Relaxed structures from a DFT study of these cases:
- an N dangling bond (backed by two Si) with S in place of the N near the interface of nitrided SiO2 on Si0.75Ge0.25(110) strained to Si
- an N dangling bond (backed by two Si) near the interface of nitrided SiO2 on Si0.75Ge0.25(110) strained to Si

They can include metastable forms and reference structures, such as a clean host or a free molecule. Learned potentials proposed many of the starting structures, and made any amorphous part.

A periodic cell (Ge24H3N7O68SSi131, charge -2), relaxed in r2SCAN:
234
Lattice="10.8886 0 0 0 11.5491 0 -0.7137 -0.4219 31.6983" pbc="T T T"
Si 1.331 7.779 0.583
Si 2.441 5.64 0.701
Si 7.768 1.747 0.801
Si 6.752 7.485 0.943
Si 2.86 9.505 0.903
Si 1.021 3.782 1.049
Si 8.096 5.557 1.008
Si 6.561 11.318 0.951
Si 8 9.468 1.066
Si 1.285 11.313 1.097
Si 2.343 1.86 1.234
Si 6.652 3.739 1.189
Si 9.319 1.759 2.706
Ge -0.047 7.618 2.689
Si 3.755 5.694 2.75
Si 9.4 5.7 2.914
Ge 5.311 7.51 2.861
Si 3.981 9.482 2.914
Si 9.374 9.5 2.931
Si 5.236 11.415 2.883
Si 10.724 11.4 2.946
Si 3.84 1.754 3.011
Si 10.623 3.721 2.963
Ge 5.146 3.752 2.986
Si 7.966 1.806 4.684
Si 1.162 3.74 4.827
Si 2.522 5.657 4.762
Si 8.011 5.676 4.824
Si 1.167 7.555 4.785
Ge 2.547 9.485 4.833
Si 6.605 11.457 4.792
Ge 2.501 1.78 4.946
Si 6.639 3.754 4.854
Si 6.601 7.529 4.863
Ge 7.972 9.482 4.858
Si 1.121 11.408 4.889
Ge 9.294 1.776 6.694
Si 3.913 5.647 6.685
Si 9.341 5.691 6.747
Si 10.697 7.591 6.72
Ge 10.706 3.75 6.783
Si 5.305 3.761 6.782
Si 5.248 7.568 6.77
Si 3.93 9.505 6.796
Si 9.329 9.484 6.831
Si 5.308 11.402 6.775
Si 10.669 11.384 6.79
Ge 3.949 1.809 6.881
Si 7.963 1.78 8.698
Si 1.165 3.71 8.745
Si 6.618 3.706 8.709
Ge 2.528 5.662 8.657
Ge 7.968 5.669 8.702
Si 1.148 7.621 8.665
Si 6.576 7.615 8.714
Si 2.56 9.489 8.698
Si 7.986 9.495 8.741
Ge 1.161 11.425 8.731
Si 6.626 11.404 8.716
Si 2.537 1.821 8.796
Si 9.318 1.784 10.634
Ge 5.235 3.723 10.65
Si 3.899 5.689 10.612
Si -0.16 7.625 10.635
Si 5.241 7.587 10.641
Si 3.858 9.468 10.646
Si -0.215 -0.13 10.678
Ge 5.237 -0.139 10.677
Si 3.849 1.794 10.725
Si -0.182 3.674 10.657
Ge 9.389 5.662 10.684
Si 9.338 9.505 10.653
Si 7.948 1.784 12.545
Ge 2.493 5.663 12.53
Si 1.17 -0.139 12.586
Si 1.153 3.676 12.583
Si 6.596 3.682 12.598
Ge 7.939 5.654 12.639
Si 1.122 7.62 12.6
Si 6.55 7.59 12.58
Si 2.531 9.498 12.597
Ge 7.965 9.501 12.641
Si 6.582 -0.097 12.67
Si 2.528 1.766 12.67
Ge 9.288 1.789 14.51
Si 5.227 3.648 14.485
Si -0.239 3.729 14.458
Ge 3.929 5.641 14.491
Si -0.231 7.591 14.53
Si 5.249 7.636 14.509
Si 3.891 9.547 14.526
Ge -0.176 -0.172 14.555
Si 3.867 1.746 14.631
Si 9.341 5.657 14.563
Si 9.297 9.486 14.634
Si 5.292 -0.138 14.657
Si 1.097 3.707 16.346
Si 6.526 3.666 16.405
Si 2.48 5.577 16.364
Ge 1.264 7.605 16.404
Si 6.654 7.652 16.392
Si 2.412 1.796 16.519
Ge 7.921 1.762 16.537
Ge 7.887 5.626 16.487
Si 2.585 9.578 16.461
Si 1.099 -0.154 16.565
Si 8.054 9.508 16.634
Si 6.562 -0.219 16.689
Si 3.907 5.624 18.16
Si 5.225 7.535 18.18
Si 5.194 3.694 18.304
Si -0.181 3.773 18.281
Si 9.396 5.692 18.304
Si -0.049 7.496 18.344
Si 9.331 1.866 18.448
Si 3.81 9.367 18.449
Si -0.264 -0.08 18.519
Si 3.724 1.765 18.454
Si 5.072 -0.116 18.563
Si 9.453 9.383 18.587
O 0.934 4.003 19.503
O 6.304 3.978 19.538
O 3.182 5.845 19.629
O 6.033 7.364 19.611
O 2.72 8.898 19.624
H 8.49 1.924 19.678
O 0.699 0.219 19.829
O 9.025 5.918 19.931
N 0.612 7.081 19.96
O 8.607 9.04 19.979
O 5.609 0.405 20.104
N 3.134 1.41 20.133
Si 1.807 8.075 20.696
Si 1.621 1.061 20.842
Si 10.256 6.335 20.941
Si 4.592 1.283 21.062
Si 1.026 3.93 21.122
Si 5.967 4.033 21.127
Si 3.419 5.695 21.22
Si 5.921 7.128 21.196
O 4.929 2.836 21.379
O 0.852 2.361 21.471
N 5.167 5.558 21.527
Si 8.541 8.467 21.495
O 1.063 9.26 21.537
O 2.49 4.434 21.652
N -0.241 4.888 21.816
O 7.397 7.353 21.756
N 2.774 7.176 21.863
O 9.821 7.562 21.92
O 5.099 8.337 21.912
O 7.303 3.578 21.951
O 1.9 0.161 22.146
O 8.354 9.771 22.412
O 4.651 0.631 22.539
O 8.248 0.925 22.544
Si 1.666 10.225 22.676
Si 3.787 8.182 22.845
Si 7.793 2.436 23.02
O 3.09 9.605 23.123
Si 8.076 11.04 23.343
Si 9.99 4.532 23.381
O 9.161 3.123 23.597
O 8.94 5.681 23.825
Si 5.516 0.708 23.903
O 0.656 10.286 23.905
O 6.56 11.009 23.929
O 6.471 2.07 23.963
O 0.442 4.545 24.307
O 4.221 7.646 24.302
O 9.087 10.92 24.59
O 6.75 6.996 24.651
O 4.439 0.546 25.104
Si 8.115 6.24 25.102
Si -0.31 10.621 25.124
Si 5.332 7.234 25.39
Si 0.938 5.235 25.678
O 0.751 6.862 25.691
O 9.019 7.356 25.83
O 0.173 0.417 25.899
O 2.462 4.776 25.997
H 7.785 5.134 26.011
O 4.86 5.842 26.004
O -0.238 9.346 26.131
Si -0.429 7.759 26.408
Si 4.051 0.027 26.59
O 5.471 8.262 26.626
O -0.143 4.707 26.763
Si 3.866 4.925 26.835
O 2.729 10.631 26.79
O 4.766 3.579 27.025
O 5.329 10.799 27.169
Si -0.268 0.743 27.426
O 3.789 1.302 27.531
O 9.135 0.09 27.554
Si 5.785 9.369 27.75
O -0.345 2.306 27.775
O 7.384 9.542 27.929
O -0.451 7.461 27.998
Si -0.054 3.854 28.12
Si 4.669 2.464 28.204
O 3.513 5.585 28.276
Si 2.006 10.5 28.269
O 0.82 0.039 28.396
O 1.471 9.019 28.602
Si 8.381 10.638 28.573
O 1.43 4.025 28.701
O 5.969 1.877 28.96
O 9.803 4.503 29.18
Si 0.563 7.811 29.213
O 5.023 9.026 29.16
O 3.822 3.237 29.309
Si 2.343 5.205 29.349
O 9.541 9.79 29.292
O 3.149 10.793 29.371
O 1.511 6.558 29.485
O 7.596 0.002 29.64
O 8.239 2.638 29.807
Si 7.13 1.495 30.076
Si 4.115 9.85 30.26
Si 9.112 3.816 30.47
N -0.133 8.029 30.782
Si 9.717 9.393 30.844
Si 3.632 3.344 30.9
N 2.691 4.769 30.986
S 2.874 1.43 31.213
O 5.087 10.745 31.178
O 8.259 4.911 31.298
O 3.166 8.982 31.262
O -0.647 3.144 31.409
H 5.198 7.057 31.409
O 8.268 9.04 31.433
O 5.094 3.596 31.494
O -0.51 10.694 31.55

A periodic cell (Ge24H3N7O68SSi131), relaxed in r2SCAN:
234
Lattice="10.8886 0 0 0 11.5491 0 -0.7137 -0.4219 31.6983" pbc="T T T"
Si 1.325 7.766 0.566
Si 2.432 5.63 0.688
Si 7.747 1.743 0.802
Si 6.729 7.474 0.936
Si 2.845 9.498 0.893
Si 6.55 11.31 0.944
Si 1.008 3.775 1.035
Si 8.079 5.552 0.999
Si 7.978 9.452 1.063
Si 1.27 11.307 1.083
Si 2.327 1.851 1.221
Si 6.635 3.735 1.183
Si 9.308 1.749 2.689
Si 3.736 5.684 2.744
Ge 10.827 7.604 2.675
Si 9.383 5.688 2.905
Ge 5.294 7.494 2.859
Si 3.966 9.47 2.913
Si 9.355 9.483 2.936
Si 5.219 11.409 2.884
Si 10.713 11.388 2.943
Si 3.818 1.746 3.007
Ge 5.128 3.743 2.982
Si 10.612 3.714 2.952
Si 7.949 1.784 4.667
Si 2.499 5.646 4.748
Si 1.148 3.727 4.817
Si 6.628 3.734 4.841
Si 7.994 5.659 4.816
Si 1.157 7.555 4.766
Ge 2.533 9.482 4.825
Si 6.585 11.439 4.795
Ge 2.483 1.771 4.941
Si 6.592 7.516 4.858
Ge 7.952 9.472 4.858
Si 1.107 11.394 4.89
Ge 9.277 1.767 6.684
Si 3.888 5.631 6.678
Si 9.327 5.676 6.743
Si 10.684 7.581 6.714
Si 5.291 3.742 6.771
Ge 10.695 3.736 6.774
Si 5.233 7.556 6.766
Si 3.909 9.491 6.782
Si 9.309 9.473 6.818
Si 5.288 11.391 6.775
Si 10.655 11.376 6.786
Ge 3.922 1.793 6.877
Ge 2.518 5.641 8.649
Si 7.944 1.779 8.684
Si 1.153 3.691 8.736
Si 6.602 3.699 8.699
Ge 7.957 5.654 8.692
Si 1.142 7.591 8.657
Si 6.569 7.588 8.709
Si 2.539 9.47 8.696
Si 7.961 9.482 8.743
Ge 1.147 11.409 8.73
Si 6.615 11.401 8.715
Si 2.518 1.804 8.796
Si 9.302 1.776 10.619
Ge 5.228 3.718 10.648
Si 3.878 5.673 10.604
Si -0.173 7.615 10.627
Si 5.229 7.576 10.636
Si -0.227 -0.137 10.682
Si 3.834 1.789 10.723
Si -0.192 3.668 10.651
Ge 9.366 5.648 10.671
Si 3.842 9.457 10.65
Si 9.318 9.493 10.667
Ge 5.222 11.402 10.682
Si 7.938 1.776 12.541
Ge 2.478 5.655 12.53
Si 1.161 -0.142 12.583
Si 1.138 3.673 12.579
Si 6.591 3.675 12.595
Ge 7.93 5.647 12.641
Si 1.116 7.615 12.593
Si 6.546 7.582 12.575
Si 2.519 9.499 12.591
Ge 7.957 9.493 12.644
Si 6.577 -0.112 12.664
Si 2.516 1.767 12.668
Ge 9.276 1.782 14.508
Si -0.251 3.727 14.463
Si 5.218 3.65 14.487
Ge 3.916 5.638 14.488
Si -0.229 7.58 14.536
Si 5.242 7.628 14.508
Si 3.889 9.542 14.513
Ge -0.181 -0.17 14.551
Si 5.278 -0.132 14.647
Si 3.851 1.748 14.63
Si 9.327 5.652 14.574
Si 9.305 9.477 14.626
Si 1.087 3.709 16.349
Si 6.516 3.674 16.404
Si 2.479 5.577 16.362
Ge 1.261 7.603 16.406
Si 6.649 7.655 16.384
Si 2.406 1.799 16.521
Ge 7.916 1.775 16.531
Ge 7.88 5.628 16.494
Si 2.584 9.572 16.452
Si 1.1 -0.155 16.56
Si 8.055 9.508 16.627
Si 6.569 -0.208 16.674
Si 3.909 5.621 18.161
Si 5.223 7.535 18.18
Si 5.194 3.694 18.31
Si -0.185 3.777 18.288
Si 9.391 5.692 18.31
Si -0.054 7.496 18.349
Si 9.328 1.864 18.443
Si -0.266 -0.079 18.524
Si 3.719 1.767 18.46
Si 3.806 9.361 18.453
Si 5.062 -0.115 18.564
Si 9.453 9.381 18.593
O 0.931 4.004 19.499
O 6.311 3.975 19.529
O 3.175 5.845 19.617
O 6.05 7.359 19.593
O 2.698 8.9 19.598
H 8.472 1.919 19.661
O 0.706 0.227 19.815
O 9.021 5.922 19.928
N 0.608 7.084 19.953
O 8.599 9.043 19.97
O 5.614 0.41 20.084
N 3.136 1.403 20.127
Si 1.802 8.079 20.696
Si 1.621 1.063 20.845
Si 10.252 6.337 20.946
Si 4.598 1.282 21.06
Si 1.024 3.934 21.124
Si 5.971 4.034 21.124
Si 3.418 5.697 21.213
Si 5.924 7.129 21.184
O 4.926 2.839 21.356
O 0.85 2.363 21.46
N 5.168 5.561 21.507
Si 8.537 8.475 21.496
O 1.063 9.268 21.529
O 2.492 4.435 21.641
O 7.397 7.355 21.747
N -0.244 4.89 21.811
N 2.776 7.18 21.848
O 7.302 3.574 21.944
O 9.822 7.573 21.91
O 5.093 8.342 21.879
O 1.898 0.162 22.143
O 8.348 9.783 22.397
O 4.66 0.626 22.528
O 8.25 0.927 22.547
Si 1.667 10.225 22.68
Si 3.794 8.186 22.834
Si 7.791 2.437 23.024
O 3.096 9.608 23.11
Si 8.078 11.042 23.347
Si 9.99 4.534 23.385
O 9.158 3.128 23.596
O 8.946 5.69 23.821
Si 5.515 0.705 23.903
O 0.662 10.283 23.91
O 6.561 11.009 23.931
O 6.464 2.072 23.958
O 0.449 4.543 24.298
O 4.234 7.642 24.282
O 9.091 10.906 24.589
O 6.753 6.992 24.652
O 4.428 0.538 25.093
Si 8.118 6.236 25.105
Si -0.308 10.614 25.128
Si 5.332 7.228 25.384
Si 0.94 5.227 25.675
O 0.757 6.855 25.689
O 9.021 7.35 25.838
O 0.167 0.413 25.904
O 2.459 4.759 26.004
H 7.788 5.122 26.004
O 4.85 5.838 25.994
O -0.232 9.339 26.137
Si -0.423 7.751 26.407
Si 4.041 0.022 26.58
O 5.459 8.255 26.622
O -0.15 4.7 26.754
Si 3.866 4.919 26.834
O 2.718 10.628 26.793
O 4.775 3.579 27.037
O 5.318 10.794 27.165
Si -0.278 0.743 27.427
O 3.784 1.299 27.52
O 9.126 0.088 27.559
Si 5.772 9.363 27.741
O -0.358 2.304 27.784
O 7.37 9.538 27.932
O -0.437 7.446 27.998
Si -0.068 3.855 28.112
Si 4.66 2.455 28.2
O 3.509 5.578 28.277
Si 1.996 10.505 28.27
O 0.807 0.039 28.404
O 1.468 9.025 28.624
Si 8.372 10.63 28.567
O 1.409 4.033 28.711
O 5.944 1.859 28.985
O 9.787 4.507 29.174
Si 0.566 7.807 29.212
O 5.011 9.023 29.158
O 3.798 3.218 29.305
Si 2.337 5.204 29.345
O 9.525 9.774 29.292
O 3.137 10.801 29.379
O 1.523 6.567 29.518
O 7.6 -0.009 29.655
O 8.219 2.639 29.812
Si 7.126 1.483 30.067
Si 4.106 9.85 30.25
Si 9.097 3.82 30.459
N -0.144 8.02 30.786
Si 9.7 9.378 30.838
Si 3.627 3.337 30.892
N 2.686 4.757 30.988
S 2.901 1.412 31.241
O 5.081 10.74 31.178
O 8.248 4.911 31.301
O 3.166 8.989 31.276
O -0.67 3.143 31.41
H 5.16 7.052 31.416
O 5.092 3.591 31.485
O 8.261 9.018 31.45
O -0.544 10.681 31.561

A periodic cell (Ge24H3N7O68SSi131), relaxed in HSE06:
234
Lattice="10.8886 0 0 0 11.5491 0 -0.7137 -0.4219 31.6983" pbc="T T T"
Si 1.337 7.775 0.574
Si 2.439 5.638 0.701
Si 7.737 1.748 0.816
Si 6.737 7.481 0.95
Si 2.849 9.509 0.907
Si 1.011 3.791 1.049
Si 8.075 5.554 1.002
Si 6.552 11.309 0.959
Si 7.988 9.455 1.083
Si 1.272 11.314 1.1
Si 2.322 1.862 1.236
Si 6.626 3.742 1.187
Si 9.303 1.755 2.695
Ge -0.057 7.608 2.681
Si 3.738 5.693 2.752
Si 9.383 5.693 2.907
Ge 5.3 7.5 2.87
Si 3.971 9.475 2.925
Si 5.218 11.415 2.894
Si 3.815 1.75 3.017
Ge 5.124 3.75 2.994
Si 10.609 3.718 2.961
Si 9.362 9.488 2.953
Si 10.71 11.396 2.953
Si 7.948 1.79 4.67
Si 1.149 3.733 4.821
Si 6.632 3.74 4.846
Si 2.5 5.651 4.753
Si 7.997 5.664 4.818
Si 1.157 7.558 4.773
Ge 2.532 9.487 4.832
Si 6.584 11.445 4.801
Si 6.594 7.518 4.869
Ge 7.951 9.478 4.87
Si 1.104 11.399 4.897
Ge 2.483 1.774 4.952
Ge 9.277 1.77 6.686
Si 3.892 5.634 6.679
Si 9.328 5.682 6.743
Si 10.684 7.585 6.717
Si 5.295 3.748 6.774
Ge 10.696 3.74 6.777
Si 5.234 7.559 6.772
Si 3.912 9.494 6.786
Si 9.31 9.476 6.827
Si 5.291 11.394 6.78
Si 10.655 11.378 6.792
Ge 3.927 1.798 6.885
Ge 2.519 5.644 8.649
Si 7.945 1.782 8.685
Si 1.155 3.693 8.74
Si 6.605 3.701 8.701
Ge 7.959 5.658 8.693
Si 1.143 7.596 8.657
Si 6.569 7.594 8.713
Si 2.542 9.472 8.697
Si 7.963 9.485 8.747
Ge 1.151 11.412 8.733
Si 6.618 11.404 8.717
Si 2.519 1.809 8.802
Si 9.304 1.778 10.615
Ge 5.229 3.721 10.649
Si 3.88 5.679 10.603
Si -0.169 7.621 10.626
Si 5.23 7.58 10.637
Si -0.226 -0.134 10.682
Si 3.834 1.792 10.726
Si -0.19 3.667 10.652
Ge 9.372 5.652 10.671
Si 3.843 9.456 10.65
Si 9.321 9.496 10.667
Ge 5.222 11.404 10.681
Si 7.941 1.778 12.534
Ge 2.479 5.659 12.527
Si 1.166 -0.14 12.579
Si 1.142 3.674 12.578
Si 6.595 3.676 12.593
Ge 7.934 5.65 12.641
Si 1.117 7.621 12.59
Si 6.548 7.585 12.573
Si 2.521 9.501 12.589
Ge 7.959 9.496 12.642
Si 6.58 -0.108 12.661
Si 2.519 1.769 12.669
Ge -0.176 -0.168 14.546
Ge 9.28 1.785 14.499
Si -0.244 3.731 14.46
Si 5.223 3.651 14.482
Ge 3.924 5.64 14.482
Si -0.227 7.583 14.531
Si 5.247 7.634 14.504
Si 3.893 9.546 14.505
Si 5.282 -0.129 14.642
Si 3.857 1.75 14.625
Si 9.334 5.654 14.571
Si 9.308 9.479 14.622
Si 1.097 3.71 16.344
Si 6.519 3.676 16.399
Si 2.484 5.578 16.355
Ge 1.269 7.608 16.396
Si 6.656 7.66 16.377
Si 2.588 9.58 16.441
Si 2.414 1.802 16.512
Ge 7.916 1.775 16.519
Ge 7.886 5.633 16.489
Si 1.108 -0.149 16.553
Si 8.059 9.512 16.62
Si 6.569 -0.209 16.667
Si 3.914 5.623 18.152
Si 5.222 7.539 18.167
Si 5.195 3.694 18.302
Si -0.18 3.78 18.279
Si 9.408 5.7 18.3
Si -0.041 7.504 18.346
Si 9.334 1.868 18.424
Si 3.806 9.364 18.439
Si -0.258 -0.07 18.513
Si 3.725 1.766 18.451
Si 5.061 -0.115 18.555
Si 9.463 9.388 18.579
O 0.919 4.004 19.501
O 6.309 3.974 19.517
H 8.484 1.918 19.644
O 3.183 5.85 19.607
O 6.036 7.371 19.583
O 2.706 8.902 19.587
O 0.701 0.248 19.808
O 9.042 5.921 19.915
N 0.619 7.092 19.948
O 8.607 9.052 19.951
O 5.609 0.406 20.073
N 3.14 1.4 20.112
Si 1.818 8.083 20.69
Si 1.627 1.068 20.837
Si 10.262 6.344 20.937
Si 4.599 1.283 21.046
Si 1.028 3.942 21.122
Si 5.97 4.032 21.11
Si 3.426 5.703 21.201
Si 5.926 7.131 21.171
O 4.921 2.842 21.332
O 0.871 2.371 21.461
N 5.173 5.561 21.49
Si 8.538 8.482 21.473
O 1.081 9.266 21.529
O 2.495 4.449 21.631
O 7.401 7.362 21.721
N -0.235 4.902 21.813
N 2.794 7.186 21.84
O 7.293 3.567 21.933
O 9.82 7.582 21.891
O 5.105 8.339 21.88
O 1.91 0.159 22.125
O 8.344 9.793 22.369
O 4.673 0.64 22.519
O 8.258 0.934 22.539
Si 1.682 10.228 22.674
Si 3.808 8.188 22.833
Si 7.793 2.44 23.015
O 3.107 9.607 23.104
Si 8.086 11.046 23.327
Si 9.994 4.54 23.382
O 9.156 3.139 23.578
O 8.957 5.693 23.835
Si 5.527 0.71 23.893
O 0.685 10.299 23.906
O 6.573 11.017 23.914
O 6.475 2.074 23.954
O 0.45 4.532 24.298
O 4.256 7.662 24.284
O 9.104 10.895 24.56
O 6.758 6.97 24.682
O 4.447 0.534 25.087
Si 8.124 6.213 25.125
Si -0.303 10.602 25.115
Si 5.333 7.221 25.396
Si 0.936 5.205 25.68
O 0.757 6.831 25.698
O 0.155 0.395 25.908
O 9.024 7.314 25.877
O 2.449 4.732 26.022
H 7.795 5.084 26.005
O 4.814 5.838 25.985
O -0.233 9.314 26.102
Si -0.416 7.734 26.411
Si 4.063 0.022 26.575
O 5.467 8.23 26.647
O -0.159 4.676 26.749
Si 3.855 4.914 26.845
O 2.731 10.647 26.802
O 4.787 3.595 27.062
O 5.326 10.771 27.147
Si -0.279 0.732 27.431
O 3.832 1.3 27.513
O 9.129 0.075 27.573
O -0.355 2.294 27.787
Si 5.773 9.353 27.752
O -0.408 7.459 28.006
O 7.365 9.537 27.959
Si -0.08 3.846 28.114
Si 4.673 2.465 28.216
O 3.497 5.57 28.287
Si 2.011 10.519 28.277
O 0.815 0.042 28.403
O 1.483 9.042 28.635
Si 8.368 10.63 28.586
O 1.386 4.051 28.727
O 5.957 1.888 29.011
O 9.765 4.498 29.164
Si 0.586 7.823 29.223
O 5.003 9.032 29.167
O 3.777 3.198 29.313
O 9.517 9.776 29.316
Si 2.327 5.208 29.358
O 3.147 10.818 29.389
O 1.542 6.585 29.54
O 7.597 0 29.662
O 8.236 2.629 29.846
Si 7.132 1.488 30.087
Si 4.107 9.861 30.262
Si 9.096 3.83 30.467
N -0.129 8.029 30.796
Si 3.619 3.336 30.9
Si 9.709 9.38 30.857
N 2.676 4.753 30.996
O 5.088 10.735 31.194
S 2.918 1.411 31.28
O 8.238 4.916 31.303
O 3.162 9.012 31.288
O -0.659 3.185 31.42
H 5.171 7.07 31.429
O 5.081 3.599 31.493
O 8.28 9.014 31.482
O -0.533 10.681 31.577
